Simulation summary

- Ba1 Hf1 Se4 Sr1 (space group Pm): DFT (PBEsol) (remark: doubtful: the cell and its end members may not have kept one structure) energy of mixing ΔE_mix (reference states: Ba2HfSe4 and Sr2HfSe4, both in space group P21/m) 9.831 meV atom⁻¹